{"formula": "TiNbVIr", "sg": "F-43m", "case": "(110) surface, 6.5 Å film", "xc": "SOGGA", "remark": "doubtful: it includes the strain energy of another functional's geometry", "surface energy γ [J m⁻²]": 2.89}
{"formula": "Cd2SnSiP4", "sg": "I-4, #82", "case": "(100) surface, t_film = 8.6 Å", "xc": "r2SCAN+SOC", "remark": "doubtful: it includes the strain energy of another functional's geometry", "surface energy γ [J m⁻²]": 0.92}
{"formula": "TaNb10", "sg": "C2/m, #12", "case": "(110) surface, t_film = 9.6 Å", "xc": "DFT (r2SCAN)", "surface energy γ [J m⁻²]": 2.54}
{"formula": "Cs2PbCl6", "sg": "P-3m1, #164", "case": "(10-10) surface, t_film = 6.3 Å", "xc": "SevenNet-l3i5 (machine-learned potential)", "surface energy γ [J m⁻²]": 0.07}
{"formula": "Rh5Pd", "sg": "P4/mmm", "case": "(110) surface, 3.8 Å film", "xc": "hybrid DFT (HSE06)", "remark": "doubtful: it includes the strain energy of another functional's geometry", "surface energy γ [J m⁻²]": 2.43}
{"formula": "Ni5SnAs2", "sg": "Immm, #71", "case": "(001) surface, t_film = 5.6 Å", "xc": "MS-PBEl", "remark": "doubtful: it includes the strain energy of another functional's geometry", "surface energy γ [J m⁻²]": 1.26}
{"formula": "CaNiIn4", "sg": "Cmcm, #63", "case": "(110) surface, t_film = 4.2 Å", "xc": "HISS", "remark": "doubtful: it includes the strain energy of another functional's geometry", "surface energy γ [J m⁻²]": 0.93}
{"formula": "Rh2NiAl3", "sg": "P4/mmm, #123", "case": "(110) surface, t_film = 8.4 Å", "xc": "hybrid DFT (HSE06)", "remark": "doubtful: it includes the strain energy of another functional's geometry", "surface energy γ [J m⁻²]": 1.85}
{"formula": "TiTaSb", "sg": "I4/mmm, #139", "case": "(100) surface, t_film = 4.0 Å", "xc": "PET-MAD-S 1.6 (machine-learned potential)", "surface energy γ [J m⁻²]": 1.73}
{"formula": "RhNi3", "sg": "Pm-3m, #221", "case": "(111) surface, t_film = 8.2 Å", "xc": "DFT (r2SCAN)", "remark": "doubtful: it includes the strain energy of another functional's geometry", "surface energy γ [J m⁻²]": 1.98}
{"formula": "AgCdInS3", "sg": "Cm, #8", "case": "(010) surface, t_film = 4.1 Å", "xc": "HISS", "remark": "doubtful: it includes the strain energy of another functional's geometry", "surface energy γ [J m⁻²]": 0.34}
{"formula": "TiMnO4", "sg": "P2/c, #13", "case": "(001) surface, t_film = 9.7 Å", "xc": "DFT (PBEsol)", "remark": "not the ground state", "surface energy γ [J m⁻²]": 1.34}
{"formula": "TbGa2", "sg": "P6/mmm", "case": "(11-20) surface, 4.2 Å film", "xc": "optPBE-vdW", "remark": "doubtful: it includes the strain energy of another functional's geometry", "surface energy γ [J m⁻²]": 1.15}
{"formula": "ordered GaP0.5Sb0.5", "sg": "I-42d, #122", "case": "(110) surface, t_film = 16.3 Å", "xc": "PBEsol+D3(BJ)", "remark": "doubtful: it includes the strain energy of another functional's geometry", "surface energy γ [J m⁻²]": 1.00}
{"formula": "Sc3Mo4", "sg": "I4/mmm, #139", "case": "(001) surface, t_film = 12.6 Å", "xc": "PET-OMAD-S (machine-learned potential)", "surface energy γ [J m⁻²]": 0.73}
{"formula": "MgRuAs", "sg": "P-62m, #189", "case": "(10-10) surface, t_film = 11.6 Å", "xc": "rMS-RPBEl", "remark": "doubtful: it includes the strain energy of another functional's geometry", "surface energy γ [J m⁻²]": 1.37}